Compound; Symmetry; System; Functional; Remark; Result
MgYAu2Zn2; P-3m1; (11-20)-oriented surface, film 8.9 angstroms in thickness; HSEsol; -; work function 4.21 eV
zircon LuVO4; -; (100)-oriented surface, film 7.0 angstroms in thickness; PBEsol; -; electron affinity 4.38 eV
BeZnS2; Pmc21; -; HSE06; -; electron effective mass 0.38 m_e
W2RuNi2Si4; P3m1; (11-20)-oriented surface, film 5.9 angstroms in thickness; HSE06; -; density of states within about 0.2 eV of the Fermi level 0.366 states/eV per atom
Ga2Se3; C2/m; -; rVV10; -; hole mass (harmonic mean over directions) 0.562 m_e
Zr3TiTe8; R-3m; -; rVV10; -; "shear modulus (Hill average) 11.33 GPa; Young's modulus (Hill average) 29.97 GPa; elastic constant C11 65.56 GPa; elastic constant C12 17.12 GPa; elastic constant C13 14.49 GPa; elastic constant C33 38.08 GPa"
MnFe3Sn2F12; C2; -; HSE06; doubtful: the cells may differ in a second way, such as a distortion that only some of them made, so their differences needn't come from the stated change; theoretical band gap 3.24 eV
Ru5Ni3; P-6m2; silver on the ruthenium site (AgRu) (site 2 of 3), Ag doping level: 20%; vdW-DF-cx; -; density of states within about 0.4 eV of the Fermi level 1.280 states/eV per atom